Computed values

sellaite (MgF2), Pt_i center / DD-RSH-CAM / shortest Pt–F separation, defect charge +4 1.87 Å / shortest Pt–F separation, defect charge +3 1.92 Å / shortest Pt–F separation, defect charge +2 1.93 Å / shortest Pt–F separation, defect charge +1 2.00 Å / shortest Pt–F separation, defect charge 0 1.96 Å / shortest Pt–Mg separation, defect charge -2 2.42 Å